First-principles data

formula, space group, method, remark, bulk modulus [GPa]
orthorhombic tungsten titanium oxide WTiO₄, "Cmmm, #65", MACE-MPA-0 (machine-learned potential), doubtful: it relaxed to a cell whose proportions differ from the given one's by over 8%, 190